| compound | space group | case | theory | result | measured |
|---|---|---|---|---|---|
| ScBrI2 | #8 | - | HSE06+D3 | theoretical density 3.418 g/cm^3; average nearest-neighbor distance 2.575 Å; a 14.33 Å; b-axis lattice constant 4.460 Å; unit-cell parameter c 6.359 Å; lattice angle β of the conventional cell 115.1 deg | - |
| LiFeZr2O6 | #146 | - | HSE | theoretical density 4.944 g/cm^3; average nearest-neighbor distance 2.023 Å; a 5.335 Å; unit-cell parameter c 13.95 Å; average distance between Zr and its 6 nearest neighbours 2.103 Å | - |
| half-Heusler ScRhTe | - | +1.5% (001) biaxial strain | HSE | theoretical density 7.361 g/cm^3; average nearest-neighbor distance 2.723 Å; shortest Rh–neighbor distance in the first coordination shell 2.723 Å; longest Rh–X distance (X = first-shell neighbor) 2.723 Å; (001) out-of-plane strain -1.338 % | - |
| Nb2Co | #139 | - | r²SCAN | theoretical density 8.588 g/cm^3; average nearest-neighbor distance 2.652 Å; a 2.875 Å; unit-cell parameter c 11.45 Å; average nearest-neighbor distance at the 14-coordinate Nb site 2.991 Å | - |
| ZnScZr2 | P4mm | - | r²SCAN | theoretical density 5.750 g/cm^3; average nearest-neighbor distance 2.964 Å; a 3.237 Å; unit-cell parameter c 8.071 Å; average nearest-neighbor distance at the 12-coordinate Zn site 3.012 Å | - |
| Cd4Zn2Se2Te3S | #1 | - | HSE | theoretical density 5.472 g/cm^3; average nearest-neighbor distance 2.542 Å; a 7.092 Å; b-axis lattice constant 7.527 Å; unit-cell parameter c 7.530 Å; average distance between Te and its 4 nearest neighbours 2.784 Å | - |
| RhNiSi2 | #99 | - | r²SCAN | theoretical density 7.293 g/cm^3; average nearest-neighbor distance 2.352 Å; a 3.180 Å; unit-cell parameter c 4.905 Å; average nearest-neighbor distance at the 10-coordinate Rh site 2.586 Å | - |
| Li2BaSe2 | #164 | - | r²SCAN | theoretical density 4.015 g/cm^3; average nearest-neighbor distance 2.703 Å; a 4.458 Å; unit-cell parameter c 7.428 Å; average nearest-neighbor distance at the 6-coordinate Ba site 3.264 Å | - |
| BaSrZrS4 | #11 | - | r²SCAN | theoretical density 3.565 g/cm^3; average nearest-neighbor distance 2.585 Å; a 7.164 Å; b-axis lattice constant 7.014 Å; unit-cell parameter c 8.655 Å; lattice angle β of the conventional cell 107.8 deg | - |
| NiPt2Zn | #123 | - | GGA-PBEsol | theoretical density 15.98 g/cm^3; average nearest-neighbor distance 2.629 Å; a 3.882 Å; unit-cell parameter c 3.546 Å; average nearest-neighbor distance at the 12-coordinate Pt site 2.668 Å | - |
| Cs2SnBr2Cl2I2 | #69 | - | r²SCAN | theoretical density 4.148 g/cm^3; average nearest-neighbor distance 2.912 Å; a 10.76 Å; b-axis lattice constant 11.26 Å; unit-cell parameter c 11.49 Å; average nearest-neighbor distance for bromine atoms 2.642 Å | - |
| Pb2Sn3HgSe6 | #8 | - | r²SCAN | theoretical density 6.976 g/cm^3; average nearest-neighbor distance 2.798 Å; a 18.66 Å; b-axis lattice constant 4.286 Å; unit-cell parameter c 9.001 Å; lattice angle β of the conventional cell 107.1 deg | - |
| CaZnGeSe4 | #82 | - | r²SCAN | theoretical density 4.205 g/cm^3; average nearest-neighbor distance 2.454 Å; a 6.627 Å; unit-cell parameter c 8.882 Å; average nearest-neighbor distance at the 4-coordinate Ca site 2.907 Å | - |
| IrNiSi4 | #123 | - | r²SCAN | theoretical density 7.128 g/cm^3; average nearest-neighbor distance 2.367 Å; a 3.915 Å; unit-cell parameter c 5.522 Å; average nearest-neighbor distance at the 10-coordinate Si site 2.618 Å | - |
| BaSrCl2Br2 | P4mm | - | r²SCAN | theoretical density 3.776 g/cm^3; average nearest-neighbor distance 3.147 Å; average distance between Sr and its 8 nearest neighbours 3.152 Å; average distance between Ba and its 8 nearest neighbours 3.236 Å | - |
| Sr2TiPbO6 | #225 | - | r²SCAN | theoretical density 6.516 g/cm^3; average nearest-neighbor distance 2.147 Å; a 8.125 Å; average nearest-neighbor distance at the 12-coordinate Sr site 2.874 Å | - |
| MgTiIrAl | #216 | +2.4% (001) biaxial strain | r²SCAN | theoretical density 7.906 g/cm^3; average nearest-neighbor distance 2.710 Å; shortest Al–neighbor distance in the first coordination shell 2.710 Å; longest Al–X distance (X = first-shell neighbor) 2.710 Å; (001) out-of-plane strain -2.694 % | - |
| PtMgIn | #216 | - | r²SCAN | theoretical density 8.795 g/cm^3; average nearest-neighbor distance 2.736 Å; average distance between In and its 4 nearest neighbours 2.736 Å; average distance between Mg and its 4 nearest neighbours 2.736 Å | - |
| Rb2P3N3 | #69 | - | r²SCAN | theoretical density 2.496 g/cm^3; average nearest-neighbor distance 1.985 Å; a 7.723 Å; b-axis lattice constant 9.538 Å; unit-cell parameter c 11.05 Å; average nearest-neighbor distance for nitrogen atoms 1.534 Å | - |
| GaAl2As2Bi | I-4m2 | - | r²SCAN | theoretical density 5.207 g/cm^3; average nearest-neighbor distance 2.524 Å; a 4.165 Å; unit-cell parameter c 17.74 Å; average nearest-neighbor distance at the 4-coordinate Bi site 2.679 Å | - |
| CsCuCdS2 | Cmme | - | r²SCAN | theoretical density 4.535 g/cm^3; average nearest-neighbor distance 2.514 Å; a 6.570 Å; b-axis lattice constant 14.32 Å; unit-cell parameter c 5.806 Å; mean first-shell distance ⟨R⟩ for the S site 2.142 Å | - |
| ordered In0.25Al0.75N | #25 | - | r²SCAN | theoretical density 4.528 g/cm^3; average nearest-neighbor distance 1.921 Å; a 3.183 Å; b-axis lattice constant 6.429 Å; unit-cell parameter c 4.512 Å; average nearest-neighbor distance at the 4-coordinate N site 1.963 Å | - |
| monteponite (cadmium monoxide) | - | +0.8% (001) biaxial strain | r²SCAN | theoretical density 8.120 g/cm^3; average nearest-neighbor distance 2.334 Å; shortest O–neighbor distance in the first coordination shell 2.334 Å; longest O–X distance (X = first-shell neighbor) 2.372 Å; (001) out-of-plane strain -0.798 % | unstrained CdO (rock-salt, Fm-3m): density 8.15 g/cm³ |
| ScPd5Sb | #123 | - | r²SCAN | theoretical density 9.674 g/cm^3; average nearest-neighbor distance 2.699 Å; a 4.047 Å; unit-cell parameter c 7.324 Å; average nearest-neighbor distance at the 8-coordinate Sb site 2.657 Å | - |